DFT results

* reaction Al(N(CH3)2)2(MeCp)* → Al(N(CH3)2)(MeCp)* + N(CH3)2* on Al-terminated D023-ZrAl3(110): r2SCAN+rVV10//rev-vdW-DF2 (remark: the same calculation in rev-vdW-DF2 missed its lab check) activation barrier from the adsorbed reactant 0.55 eV, energy of the transition state relative to the gas-phase reactant -2.67 eV
* α-cristobalite SiO2(101) with 4.9 single silanols per nm², N atom (in a molecule with no bond to the surface; bonded to 3 C; accepting an H bond from O; one of 2 alike) of intact adsorbed tetramethylethylenediamine, coverage 0.61 per nm²: HSE06 ΔSCF on r2SCAN+rVV10 geometries (remark: its lab check passed, but had no case like this) core-level N 1s binding energy (from the vacuum level of the adsorbate-free surface, calibrated to one measured line) 405.87 eV
* amorphous InGaZnO_x (In/Ga/Zn molar ratio 2/1/1), O atom (neighbours Ga at 1.91 Å (which has 5 O), Ga at 2.02 Å (4 O), In at 2.12 Å (6 O), In at 2.43 Å (7 O); 2.51 Å from the defect) at an O vacancy with one H 2.1 Å away (charge -1; as H on metal; the missing O was bonded to 2 Ga and 1 Zn; the metals nearest to the vacant site are Ga at 1.6 Å, Zn at 1.9 Å, Ga at 1.9 Å, Ga at 2.7 Å and Zn at 3.4 Å): LAK on r2SCAN geometries (remark: such values missed their lab check; a learned potential made the glass; it may ionize in a larger cell; metals trap two of the electrons, and in HSE06 such forms are almost never as stable as charge +1) quadrupole coupling C_Q of ¹⁷O 2.95 MHz, field-gradient asymmetry η 0.65
* atomic H coadsorbed with a pre-existing I adlayer (5.9 atoms nm⁻²) on Si-terminated Mo3Si(110), cell cross-section 1.35 nm^2: rev-vdW-DF2 (remark: this method missed its lab check on clean surfaces) formation energy (against H2(g)) -0.05 eV, change in adsorption energy from the clean surface (positive if weaker) 0.04 eV
* Mg_3 adsorbed on the (2×2) O(hcp)/Ru(0001) surface at 0.25 ML O coverage: r2SCAN+rVV10 (remark: the slab's magnetism may be an artefact; this method missed its lab check; reactions weren't searched for, so a lower one may exist) energy of a form that breaks surface bonds, relative to the lowest intact form -2.05 eV
* interstitial H near the interface of pseudomorphic Al0.25Ga0.75As on GaAs(001), 2.8 Å into the Al0.25Ga0.75As from interface 1, bonded to 1 As + 1 Ga at charge +1, bonded to 1 Al at charge -1: HSE06 (remark: one site in one model) net spin moment (charge state -1) 0.00 μB, length of the H atom's shortest bond, to Al (charge state -1) 1.690 Å, intrinsic atomic orbital (IAO) charge of the H atom (charge state -1) -0.25 e
* amorphous Ga-Zn-O with Ga:Zn = 2:1, O atom (bonded to 2 Ga and 1 Zn; to 2 Ga and 2 Zn without the defect; 3.59 Å from the defect) at an O vacancy holding two H (charge 0; as two H on metals; the missing O was bonded to 2 Ga and 2 Zn; nearest metals Zn at 1.7 Å, Ga at 2.0 Å, Ga at 2.2 Å, Zn at 2.4 Å and Zn at 3.5 Å): LAK on r2SCAN geometries (remark: such values missed their lab check; a learned potential made the glass) quadrupole coupling C_Q of ¹⁷O 4.99 MHz
* cubic Ru-Ti compound RuTi [Pm-3m, #221], Y impurity, chemical-potential range limited by precipitation of the pure elements or by vacancies forming spontaneously, without other compounds as competing phases: r2SCAN (remark: this method missed its lab check; may not be converged with the cell's size; this route is in doubt) equilibrium activation energy of diffusion by Ru vacancies, from its most stable site (Ru-rich) 10.56 eV, equilibrium activation energy of diffusion by Ru vacancies, from its most stable site (Ti-rich) 5.47 eV
* antipolar o-phase (Pbca) of Hf0.5Zr0.5O2 in which N replaces 3.12% of the host anions and charge-balancing vacancies take up 1.56% of the O sublattice, epitaxial constraint: polar phase (001), biaxial strain -2%, orientation of lowest energy for this phase, 1 SQS, Hf16Zr16O61N2: r2SCAN+rVV10 (remark: not checked against measurements) energy relative to the polar Pca21 film -45.3 meV per formula unit
* 4H-SiC [P63mc, #186], iron-on-silicon substitution, hexagonal Si position in the 4H lattice, charge q = +2, 2 unpaired e⁻, free-carrier scattering omitted, defects at 1E20/cm3: PBEsol (partly with r2SCAN force constants) + T-matrix and Boltzmann transport (remark: the same calculation in r2SCAN missed its lab check on dopants that give free carriers; the defect's scattering is probably a little low; leaves out scattering by the defect's spin or reorientation; from a small supercell, whose images affect the defect strongly; sensitive to a small gap between the defect's levels) mean phonon-defect scattering rate (2 THz) 0.23 ns⁻¹, mean phonon-defect scattering rate (3 THz) 1.3 ns⁻¹, mean phonon-defect scattering rate (4 THz) 4.9 ns⁻¹, mean phonon-defect scattering rate (6 THz) 120 ns⁻¹, mean phonon-defect scattering rate (8 THz) 110 ns⁻¹, mean phonon-defect scattering rate (12 THz) 110 ns⁻¹
* BMe3 adsorbed on Si(111), with one H on each top Si atom, molecular adsorbate, areal density 0.87 nm⁻²: RPBE-D3//r2SCAN+rVV10 (remark: not checked against measurements) adsorption energy (negative if bound) -0.27 eV
* hexagonal wurtzite ZnO(0001) surface hydroxylated with 5.6 bridge-bonded OH per nm², reaction OH* + AcOH → OAc* + H2O (surface group's replacement), periodic surface cell, 1.08 nm²: HSE06-D3(BJ)//r2SCAN+rVV10 (remark: not checked against measurements; the polar slab has an unscreened field; the product isn't quite the equation's) reaction energy (from the separated reactants to the separated products) -1.05 eV, reaction energy (from the separated reactants to the adsorbed products, before desorption) -2.21 eV, desorption energy of the gaseous product 1.16 eV
* Pd substituting for one Ti atom in the outermost layer of the Si/Ti-terminated C54-TiSi2(131) surface, indexed with a < b < c: BEEF-vdW on rescaled rev-vdW-DF2 geometries (remark: the same calculation in rev-vdW-DF2 missed its lab check on pure metals) substitution energy (Pd taken from solid Pd, Ti returned to solid Ti) -0.42 eV, segregation energy (from the like site 4.6 Å deep, negative if this site is favored) -1.69 eV
* fluorinated monoclinic HfO2(001) surface with 7.6 bridging F atoms per nm², F atom (bonded to Hf of the surface) of reacted MoF6 (split into F5Mo (on Hf and O) and F (on Hf)), surface coverage 0.95 nm⁻²: PBEsol ΔSCF on r2SCAN+rVV10 geometries (remark: its lab check passed, but had no case like this; one of several forms of this termination; the surface is metastable, as it has a lower form; other products may be lower) core-level F 1s binding energy (from the vacuum level of the adsorbate-free surface, calibrated to one measured line) 689.91 eV
* amorphous InGaZnO_x (In/Ga/Zn molar ratio 1/3/2), O atom (bonded to 1 In and 2 Ga; 3.75 Å from the defect) at interstitial H (charge +1; as a hydroxyl; nearest metals Ga at 2.4 Å, In at 2.5 Å, In at 2.5 Å, Zn at 2.7 Å and Ga at 2.9 Å): HSE06 on r2SCAN geometries (remark: such values missed their lab check; a learned potential made the glass) quadrupole coupling C_Q of ¹⁷O 5.44 MHz
* anatase TiO2, copper-on-titanium substitution, total magnetic moment 5 μB for q = +2 and 4 μB for q = +1: r2SCAN (remark: the same atoms are lower as another defect; the host also self-traps holes; such energies were too low in their lab check) vertical photoionization energy (hole release from charge +2) 0.90 eV